Crystal, Space group, System, Functional, Remark, Result
orthorhombic SrMgCu10, Pmmm, "V_Cu^× center (site 3 of 5), 24-atom cell, from the pure elements", MS-PBEl, doubtful: it includes the strain energy of another functional's geometry, defect formation energy 0.93 eV
LiH2SeI, Pmma, -, PBEsol, -, lattice constant a 7.373 Å; lattice constant b 4.241 Å; lattice constant c 6.453 Å
CdHg2SeTe2, Cmc21, -, Stillinger-Weber (force field), -, volume 31.7 Å³/atom
trigonal Ca3Au4Zn2In2, P-3m1, "In_Au^× center (3-fold site), 33-atom cell", PBEsol, -, density of states within about 0.4 eV of the Fermi level 0.481 states/eV per atom
orthorhombic SrAl, Cmcm, "Sn_Al center (4-fold site), 1 in 16", r²SCAN, -, lattice constant a 10.00 Å; lattice constant b 8.110 Å; lattice constant c 5.927 Å; mean distance from the doped site to its 4 nearest neighbours 3.005 Å; change in volume per atom 0.667 %
Mg2HgZnTe4, P3m1, "(11-20) surface, 6.7 Å film", PBEsol, -, electron affinity 3.62 eV
CaSn2Te3, Immm, -, PBEsol, doubtful, hole mass (harmonic mean over directions) 0.114 m_e
orthorhombic Cu2HgGeTe2S2, Fmm2, -, SCAN, -, reflectance at 589 nm 33.12 %; refractive index at 589 nm 3.084; extinction coefficient at 589 nm 1.330; refractive index at 193 nm 1.885; extinction coefficient at 193 nm 1.952
MgSn7O8, Amm2, "sheet, 1 layer", HSE06+D3(BJ), doubtful, ionization energy 5.63 eV
tetragonal Rb2MnHgCl6, I4/mmm, "Se_Cl center, 1 in 18", PBEsol, not the ground state, net spin moment of the cell 14 μB; largest spin moment on one atom 4.099 μB
L10 NiPt, P4/mmm, "Cd substituting for Pt, 6.25% Cd", PBEsol+DMFT, -, largest lasting moment of a d shell in the paramagnet 0.317 μB; largest instantaneous moment of a d shell 1.062 μB
tetragonal Ag9Ga2Sn, P4/mmm, "V_Ag^× center (site 2 of 4), 24-atom cell, from the pure elements", PET-OMAD-S (machine-learned potential), -, defect formation energy 0.65 eV